First-principles data

| Crystal | Space group | System | Functional | Remark | Result |
|---|---|---|---|---|---|
| Ba-substituted polar orthorhombic Hf0.5Zr0.5O2 with Ba on 6.25% of cation sites and 3.12% of the O sites vacant to compensate it | - | (111) layer biaxially strained by 0%, one Hf15Zr15Ba2O62 quasirandom cell, no configurational averaging | HSE06 on r2SCAN+rVV10 geometries | not checked against measurements | computed electronic band gap (counting any defect levels) 5.32 eV |
| reaction O2* → 2 O* on Al/Cu-terminated θ-CuAl2(101) | - | - | harmonic transition-state theory on RPBE//rev-vdW-DF2 | it probably has a faster way to split | log10 k_fwd (s⁻¹) at 200 °C 12.7; log10 k_fwd (s⁻¹) at 300 °C 12.8; log10 k_fwd (s⁻¹) at 400 °C 12.8; 300 °C reverse rate constant per site at unit coverages, log10(k/s⁻¹) -25.7; log10 of the reactive uptake coefficient per gas-surface collision at T = 300 °C 0.0 |
| gas-phase ion-pair formation e⁻ + Hf(OMe)4(OMe2) → Hf(OMe)3(OMe2)⁺ + OCH3⁻ + e⁻ | - | - | PBE0-D3(BJ)//ωB97X-D3(BJ) | not checked against measurements | 0 K thermochemical threshold energy 7.59 eV |
| zinc-blende BP | F-43m | interstitial Pd | r²SCAN | - | Q_Bader(Pd), q = +1 -0.15 e; Q_Bader(Pd), q = 0 -0.15 e |